crystal, space group, experiment, functional, remark, result
NbO2F, Cc, -, r2SCAN meta-GGA, -, "aa component of the lattice thermal conductivity tensor at 300 K (BTE with r2SCAN force constants) 3.05 W m-1 K-1; lattice contribution to the thermal conductivity along b at 300 K (Boltzmann transport, r2SCAN meta-GGA) 3.05 W m-1 K-1; lattice thermal conductivity κL in the c direction at 300 K from the phonon BTE with the r2SCAN functional 3.81 W m-1 K-1; phonon MFP at 50% of cumulative κL at 300 K from the Boltzmann transport equation with r2SCAN 4.2 nm; lattice contribution to the thermal conductivity at 300 K (directional average, single isotope per element, r2SCAN + BTE) 3.31 W m-1 K-1; four-phonon contribution to the total scattering rate of heat-carrying phonons at 300 K (BTE, r2SCAN) 16.0 %"
La3YSe6, R-3, -, r2SCAN+rVV10, -, "aa component of the lattice thermal conductivity tensor at 300 K (BTE with r2SCAN force constants) 2.31 W m-1 K-1; lattice contribution to the thermal conductivity along b at 300 K (Boltzmann transport, r2SCAN meta-GGA) 2.31 W m-1 K-1; lattice thermal conductivity κL in the c direction at 300 K from the phonon BTE with the r2SCAN functional 1.79 W m-1 K-1; phonon MFP at 50% of cumulative κL at 300 K from the Boltzmann transport equation with r2SCAN 44.8 nm; lattice contribution to the thermal conductivity at 300 K (directional average, single isotope per element, r2SCAN + BTE) 2.15 W m-1 K-1; four-phonon contribution to the total scattering rate of heat-carrying phonons at 300 K (BTE, r2SCAN) 7.0 %"
ordered Sr0.25Ca0.75O, Pm-3m, -, r2SCAN meta-GGA, -, "aa component of the lattice thermal conductivity tensor at 300 K (BTE with r2SCAN force constants) 11.02 W m-1 K-1; lattice contribution to the thermal conductivity along b at 300 K (Boltzmann transport, r2SCAN meta-GGA) 11.02 W m-1 K-1; lattice thermal conductivity κL in the c direction at 300 K from the phonon BTE with the r2SCAN functional 11.02 W m-1 K-1; phonon MFP at 50% of cumulative κL at 300 K from the Boltzmann transport equation with r2SCAN 72.9 nm; lattice contribution to the thermal conductivity at 300 K (directional average, single isotope per element, r2SCAN + BTE) 11.10 W m-1 K-1; four-phonon contribution to the total scattering rate of heat-carrying phonons at 300 K (BTE, r2SCAN) 9.0 %"
Mg4SiS6, Cc, -, r2SCAN meta-GGA, -, "aa component of the lattice thermal conductivity tensor at 300 K (BTE with r2SCAN force constants) 1.38 W m-1 K-1; lattice contribution to the thermal conductivity along b at 300 K (Boltzmann transport, r2SCAN meta-GGA) 1.14 W m-1 K-1; lattice thermal conductivity κL in the c direction at 300 K from the phonon BTE with the r2SCAN functional 1.23 W m-1 K-1; phonon MFP at 50% of cumulative κL at 300 K from the Boltzmann transport equation with r2SCAN 8.5 nm; lattice contribution to the thermal conductivity at 300 K (directional average, single isotope per element, r2SCAN + BTE) 1.25 W m-1 K-1; four-phonon contribution to the total scattering rate of heat-carrying phonons at 300 K (BTE, r2SCAN) 34.0 %"
YKGeS4, P21, -, r2SCAN meta-GGA, -, "aa component of the lattice thermal conductivity tensor at 300 K (BTE with r2SCAN force constants) 1.33 W m-1 K-1; lattice contribution to the thermal conductivity along b at 300 K (Boltzmann transport, r2SCAN meta-GGA) 1.14 W m-1 K-1; lattice thermal conductivity κL in the c direction at 300 K from the phonon BTE with the r2SCAN functional 0.53 W m-1 K-1; phonon MFP at 50% of cumulative κL at 300 K from the Boltzmann transport equation with r2SCAN 13.4 nm; lattice contribution to the thermal conductivity at 300 K (directional average, single isotope per element, r2SCAN + BTE) 0.98 W m-1 K-1; four-phonon contribution to the total scattering rate of heat-carrying phonons at 300 K (BTE, r2SCAN) 13.9 %"
ordered AgGa0.5Al0.5SeS, C2, -, r2SCAN meta-GGA, -, "aa component of the lattice thermal conductivity tensor at 300 K (BTE with r2SCAN force constants) 0.67 W m-1 K-1; lattice contribution to the thermal conductivity along b at 300 K (Boltzmann transport, r2SCAN meta-GGA) 0.52 W m-1 K-1; lattice thermal conductivity κL in the c direction at 300 K from the phonon BTE with the r2SCAN functional 0.74 W m-1 K-1; phonon MFP at 50% of cumulative κL at 300 K from the Boltzmann transport equation with r2SCAN 4.3 nm; lattice contribution to the thermal conductivity at 300 K (directional average, single isotope per element, r2SCAN + BTE) 0.61 W m-1 K-1; four-phonon contribution to the total scattering rate of heat-carrying phonons at 300 K (BTE, r2SCAN) 25.6 %"
ordered Cd0.5Zn0.5Se0.5S0.5, R3m, -, r2SCAN meta-GGA, -, "aa component of the lattice thermal conductivity tensor at 300 K (BTE with r2SCAN force constants) 5.41 W m-1 K-1; lattice contribution to the thermal conductivity along b at 300 K (Boltzmann transport, r2SCAN meta-GGA) 5.41 W m-1 K-1; lattice thermal conductivity κL in the c direction at 300 K from the phonon BTE with the r2SCAN functional 5.76 W m-1 K-1; phonon MFP at 50% of cumulative κL at 300 K from the Boltzmann transport equation with r2SCAN 113.9 nm; lattice contribution to the thermal conductivity at 300 K (directional average, single isotope per element, r2SCAN + BTE) 5.62 W m-1 K-1; four-phonon contribution to the total scattering rate of heat-carrying phonons at 300 K (BTE, r2SCAN) 22.8 %"
MgHgS2, P-4m2, -, r2SCAN meta-GGA, -, "aa component of the lattice thermal conductivity tensor at 300 K (BTE with r2SCAN force constants) 3.07 W m-1 K-1; lattice contribution to the thermal conductivity along b at 300 K (Boltzmann transport, r2SCAN meta-GGA) 3.07 W m-1 K-1; lattice thermal conductivity κL in the c direction at 300 K from the phonon BTE with the r2SCAN functional 1.39 W m-1 K-1; phonon MFP at 50% of cumulative κL at 300 K from the Boltzmann transport equation with r2SCAN 9.5 nm; lattice contribution to the thermal conductivity at 300 K (directional average, single isotope per element, r2SCAN + BTE) 2.54 W m-1 K-1; four-phonon contribution to the total scattering rate of heat-carrying phonons at 300 K (BTE, r2SCAN) 30.7 %"
Sc2MnO4, Fd-3m, -, r2SCAN meta-GGA, without scattering by spins, "aa component of the lattice thermal conductivity tensor at 300 K (BTE with r2SCAN force constants) 17.22 W m-1 K-1; lattice contribution to the thermal conductivity along b at 300 K (Boltzmann transport, r2SCAN meta-GGA) 17.22 W m-1 K-1; lattice thermal conductivity κL in the c direction at 300 K from the phonon BTE with the r2SCAN functional 17.22 W m-1 K-1; lattice contribution to the thermal conductivity at 300 K (directional average, single isotope per element, r2SCAN + BTE) 17.23 W m-1 K-1; r2SCAN-BTE phonon thermal conductivity at 300 K, maximised over all directions 17.22 W m-1 K-1"
InCu3Te4, P-4m2, -, r2SCAN+rVV10, "without scattering by electrons; metallic, and in good metals electrons carry most of the heat; the lattice part leaves out scattering by electrons, so may be too high", "aa component of the lattice thermal conductivity tensor at 300 K (BTE with r2SCAN force constants) 6.77 W m-1 K-1; lattice contribution to the thermal conductivity along b at 300 K (Boltzmann transport, r2SCAN meta-GGA) 6.77 W m-1 K-1; lattice thermal conductivity κL in the c direction at 300 K from the phonon BTE with the r2SCAN functional 4.50 W m-1 K-1; lattice contribution to the thermal conductivity at 300 K (directional average, single isotope per element, r2SCAN + BTE) 6.10 W m-1 K-1; r2SCAN-BTE phonon thermal conductivity at 300 K, maximised over all directions 6.77 W m-1 K-1"
SnRa2, Pnma, -, r2SCAN meta-GGA, -, "aa component of the lattice thermal conductivity tensor at 300 K (BTE with r2SCAN force constants) 0.56 W m-1 K-1; lattice contribution to the thermal conductivity along b at 300 K (Boltzmann transport, r2SCAN meta-GGA) 0.63 W m-1 K-1; lattice thermal conductivity κL in the c direction at 300 K from the phonon BTE with the r2SCAN functional 0.65 W m-1 K-1; phonon MFP at 50% of cumulative κL at 300 K from the Boltzmann transport equation with r2SCAN 15.4 nm; lattice contribution to the thermal conductivity at 300 K (directional average, single isotope per element, r2SCAN + BTE) 0.61 W m-1 K-1; four-phonon contribution to the total scattering rate of heat-carrying phonons at 300 K (BTE, r2SCAN) 10.0 %"
chalcopyrite SnMgSb2, -, -, r2SCAN+rVV10, -, "aa component of the lattice thermal conductivity tensor at 300 K (BTE with r2SCAN force constants) 7.88 W m-1 K-1; lattice contribution to the thermal conductivity along b at 300 K (Boltzmann transport, r2SCAN meta-GGA) 7.88 W m-1 K-1; lattice thermal conductivity κL in the c direction at 300 K from the phonon BTE with the r2SCAN functional 8.02 W m-1 K-1; phonon MFP at 50% of cumulative κL at 300 K from the Boltzmann transport equation with r2SCAN 311.9 nm; lattice contribution to the thermal conductivity at 300 K (directional average, single isotope per element, r2SCAN + BTE) 8.04 W m-1 K-1; four-phonon contribution to the total scattering rate of heat-carrying phonons at 300 K (BTE, r2SCAN) 18.9 %"
ilmenite-type ZnTiO3, R-3, -, r2SCAN meta-GGA, -, "aa component of the lattice thermal conductivity tensor at 300 K (BTE with r2SCAN force constants) 6.54 W m-1 K-1; lattice contribution to the thermal conductivity along b at 300 K (Boltzmann transport, r2SCAN meta-GGA) 6.54 W m-1 K-1; lattice thermal conductivity κL in the c direction at 300 K from the phonon BTE with the r2SCAN functional 5.35 W m-1 K-1; phonon MFP at 50% of cumulative κL at 300 K from the Boltzmann transport equation with r2SCAN 35.1 nm; lattice contribution to the thermal conductivity at 300 K (directional average, single isotope per element, r2SCAN + BTE) 6.20 W m-1 K-1; four-phonon contribution to the total scattering rate of heat-carrying phonons at 300 K (BTE, r2SCAN) 12.3 %"
KCuTe, P63/mmc, -, r2SCAN meta-GGA, -, "aa component of the lattice thermal conductivity tensor at 300 K (BTE with r2SCAN force constants) 3.69 W m-1 K-1; lattice contribution to the thermal conductivity along b at 300 K (Boltzmann transport, r2SCAN meta-GGA) 3.69 W m-1 K-1; lattice thermal conductivity κL in the c direction at 300 K from the phonon BTE with the r2SCAN functional 1.11 W m-1 K-1; phonon MFP at 50% of cumulative κL at 300 K from the Boltzmann transport equation with r2SCAN 24.1 nm; lattice contribution to the thermal conductivity at 300 K (directional average, single isotope per element, r2SCAN + BTE) 2.87 W m-1 K-1; four-phonon contribution to the total scattering rate of heat-carrying phonons at 300 K (BTE, r2SCAN) 14.0 %"
B1 InN, -, InN (P63mc): thermal conductivity = 1.2 W/(cm K), r2SCAN meta-GGA, -, "aa component of the lattice thermal conductivity tensor at 300 K (BTE with r2SCAN force constants) 14.57 W m-1 K-1; lattice contribution to the thermal conductivity along b at 300 K (Boltzmann transport, r2SCAN meta-GGA) 14.57 W m-1 K-1; lattice thermal conductivity κL in the c direction at 300 K from the phonon BTE with the r2SCAN functional 14.57 W m-1 K-1; phonon MFP at 50% of cumulative κL at 300 K from the Boltzmann transport equation with r2SCAN 56.7 nm; lattice contribution to the thermal conductivity at 300 K (directional average, single isotope per element, r2SCAN + BTE) 14.58 W m-1 K-1; four-phonon contribution to the total scattering rate of heat-carrying phonons at 300 K (BTE, r2SCAN) 9.0 %"
InCdAgS3, Cm, -, r2SCAN+rVV10, -, "aa component of the lattice thermal conductivity tensor at 300 K (BTE with r2SCAN force constants) 0.95 W m-1 K-1; lattice contribution to the thermal conductivity along b at 300 K (Boltzmann transport, r2SCAN meta-GGA) 1.50 W m-1 K-1; lattice thermal conductivity κL in the c direction at 300 K from the phonon BTE with the r2SCAN functional 0.87 W m-1 K-1; phonon MFP at 50% of cumulative κL at 300 K from the Boltzmann transport equation with r2SCAN 9.2 nm; lattice contribution to the thermal conductivity at 300 K (directional average, single isotope per element, r2SCAN + BTE) 1.11 W m-1 K-1; four-phonon contribution to the total scattering rate of heat-carrying phonons at 300 K (BTE, r2SCAN) 41.5 %"